First-principles data

At the PBE0 level, CaHN (space group I4mm) shows a calculated band gap E_g of 4.19 eV. According to r²SCAN+D3(BJ), K2NaLiSSe (space group Pmm2) has a m_e* of 0.31 m_e. At the PET-OMat-S (machine-learned potential) level, BiTe2 (space group C2/m) shows a lowest zone-center optical phonon frequency (negative if imaginary) of 29.92 cm^-1. According to PBEsol, TiNb2Pt (space group P42/mmc) has an elastic stiffness coefficient c33 of 387.0 GPa, an elastic stiffness coefficient c44 of 75.14 GPa, a Poisson's ratio (Voigt–Reuss–Hill average) of 0.297, a polycrystalline longitudinal sound velocity of 5.609 km s⁻¹, an isotropic aggregate V_S of 3.013 km s⁻¹ and a Debye temperature (elastic) of 393.6 K.